Calculated properties

When BiInSb2S6 (R3m) is calculated with HSE06+D3(BJ), the calculated band gap is 1.15 eV.
We ran HSE06 hybrid DFT on Sc2Ga3AlN6 (Cmmm) and found that its calculated band gap is 1.75 eV.
When Mo1 Nb1 Ta1 W1 (P4mm) is calculated with LDA+SOC, the calculated band gap is 0.00 eV.
We ran BLYP on BaSrCa2Ni4Si4 (I4mm) and found that its calculated band gap is 0.00 eV.
When Al2 Ga1 In2 N5 (Cm) is calculated with HSE06 hybrid DFT, the calculated band gap is 2.33 eV.
We ran TASK on Ag1 Cd1 Cu1 Se4 Sn1 (I-4) and found that its calculated band gap is 0.37 eV.
When Au1 Li1 Sc1 Tl1 (F-43m) is calculated with MGGAC (remark: doubtful: the gap is so narrow that the bands may be crossed or inverted), the calculated band gap is 0.06 eV.
We ran HSE03 on Rb2CrF5 (P4/mmm) (+3% biaxial strain in the (001) plane) and found that its calculated band gap is 4.88 eV.
We ran HSE06 hybrid DFT on Au2 Si1 (Fm-3m) and found that its calculated band gap is 0.00 eV.
We ran r2SCAN meta-GGA on As3 Sc6 Se1 Te2 (C2/m) and found that its calculated band gap is 0.00 eV.
When As2 Se3 (R-3m) ((0001) biaxial strain, ε = +2.4%) is calculated with N12-SX, the calculated band gap is 0.65 eV. In experiments on unstrained As2 Se3 (amorphous), the optical gap is 1.76 eV (300 K, liquid quenched).
We ran DD-RSH-CAM+SOC on Cl4 Rb2 Yb1 (I4/mmm) and found that its calculated band gap is 6.62 eV.
We ran r2SCAN meta-GGA on Ni2 O4 Si1 (Fd-3m) and found that its calculated band gap is 2.40 eV.
When Sr2Ca (I4/mmm) is calculated with HSE06 hybrid DFT, the calculated band gap is 0.00 eV.
We ran r2SCAN+D3(BJ)-ATM on Nb1 Ru3 Ta1 (Cmcm) and found that its calculated band gap is 0.00 eV.
When Cs1 Li2 Mg2 O4 Rb1 (Cm) is calculated with AM05, the calculated band gap is 3.36 eV.
When Hf1 S2 Sn1 Te2 (P3m1) (+3% [11-20] uniaxial strain) is calculated with rVV10, the calculated band gap is 0.00 eV.
We ran RS-DDH on F6 Fe1 Rb1 (R-3m) and found that its calculated band gap is 5.82 eV.
When CaMgAgY (F-43m) (+3.6% uniaxial strain along [110]) is calculated with DFT-LDA, the calculated band gap is 0.00 eV.
When CdZn2S3 (I-4m2) (+1.5% biaxial strain in the (001) plane) is calculated with DSH, the calculated band gap is 3.23 eV.
When Al1 O3 Pb1 (P-31m) (-0.5% [11-20] uniaxial strain) is calculated with LAK, the calculated band gap is 0.78 eV.
We ran HSE06+D3(BJ) on ZrSnTe4 (P2/m) and found that its calculated band gap is 0.00 eV.
We ran r2SCAN meta-GGA on zincblende ZnS (F-43m) and found that its calculated band gap is 2.70 eV. When it is measured, the band gap is 3.54 eV (β, 300 K).
We ran HSE06 hybrid DFT on Mg1 Ni1 O2 (P4/mmm) and found that its calculated band gap is 3.11 eV.
When BaSrAl2Ga2O8 (P-3) is calculated with GGA-PBEsol, the calculated band gap is 3.59 eV.
When D019 YAl3 (P63/mmc) is calculated with HSE06 hybrid DFT, the calculated band gap is 0.00 eV.
We ran HSE06 hybrid DFT on Hg5 Mg1 Se2 Te4 (P3m1) and found that its calculated band gap is 0.00 eV.
When In3GaSe6 (R3) (on the lattice of In3GaS6) is calculated with r2SCAN meta-GGA, the calculated band gap is 0.67 eV.
When Cd4 Hg3 S6 Se1 (R3m) (under 1 GPa) is calculated with B3PW91, the calculated band gap is 1.03 eV.
When Ni1 Ru2 (P-62m) is calculated with vdW-DF2, the calculated band gap is 0.00 eV.
When As1 La2 Nb1 O8 (I-4m2) (ε_biax = +2% in the (100) plane, all other strains zero) is calculated with revM11, the calculated band gap is 11.42 eV.
When Ag1 Co2 Ni3 (P4/mmm) ((001) biaxial strain, ε = +0.75%) is calculated with PBEsol+DMFT, the calculated band gap is 0.00 eV.